Simulation summary

When an O atom (bonded to 2 In, 1 Ga and 1 Zn; 3.69 Å from the defect) at an O vacancy holding one H (charge +1; as H on metal; the missing O was bonded to 1 Ga and 3 Zn; nearest metals Ga at 1.8 Å, Zn at 2.1 Å, Zn at 2.3 Å, Zn at 2.8 Å and Zn at 2.9 Å) in InGaZnO4 (amorphous, quench rate = 270 K/ps) is calculated with HSE06 on r²SCAN geometries (remark: such values missed their lab check; a learned potential made the glass), the ¹⁷O NMR quadrupolar coupling parameter C_Q is 3.31 MHz.